Calculated properties

crystal	symmetry	system	theory	cleaving energy [J/m^2]
CdCl2 (cadmium chloride)	R-3m, #166	nanosheet, number of layers: 2	DFT (LDA)	0.22